compound & space group & functional & remark & result \\
\hline
PdAsSe(100) surface & P2$_{1}$3 & r2SCAN & - & surface energy σ 0.48 J m⁻² \\
LaCuSn & P63/mmc & r2SCAN & - & enthalpy of formation -0.67 eV/atom \\
650 °C-grown Si_(1−x)Ge_x:Ga (x = 10%, Ga concentration 10^19.55 cm⁻³) & - & VASP (PBEsol) & an upper limit & log10 of the compensating charge concentration in cm⁻³ 12 \\
Si: the Si(001) surface with 1 Sb, 1 Si and 3 H added, structure ed775d & - & our DFT code (PBEsol) & - & energy change from the start -0.86 eV \\
ZnNH & P2$_{1}$3 & r2SCAN & - & enthalpy of formation -0.23 eV/atom \\
ThCr2Si2-type PrNi2As2 & I4/mmm & r2SCAN & - & ρ 8.06 g/cm3; signed distance to the hull of all other phases (positive above) 22 meV atom⁻¹; density of states at the Fermi level 0.39 per eV per atom \\
Sc$_{8}$LiK$_{7}$Cl$_{16}$F$_{16}$ & Fmm2 & r2SCAN & - & volume per atom 22.0 Å³ per atom \\
GdBrCl2 & P21/m & r2SCAN+rVV10 & the magnetic order is undecided & highest magnetic moment on any atom 6.98 μ_B; spontaneous magnetization 0.81 T; energetic preference for ferromagnetism over the lowest-lying alternative ordering 0.0 meV per magnetic atom \\
Tl$_{3}$KO$_{2}$F$_{4}$ & P2$_{1}$/m & PBE & - & volume per atom 17.9 Å³ per atom \\
GaN: GaN with 1 F, 1 N and 1 Si added, and 1 Ga removed, structure 891653 & - & our DFT code (PBEsol) & - & energy change from the start -0.57 eV \\
crystal of ZnSe with nitrogen doping of 10^20.7 per cm³, thermally annealed at 600 °C following 600 °C growth at anion share 0.04 under hydrogen at 10^0 bar & - & HSE (33% exact exchange) defect energies in mass action & - & log₁₀ of the valence-band hole concentration in cm⁻³ 18.80 \\
Mo Σ3(111) with B & - & our DFT code (PBE) & - & interfacial work of separation 4.50 J m⁻²; embrittling potency -0.971 eV per solute; segregation energy of the least favorably bound solute -2.45 eV; grain boundary excess length 0.437 Å \\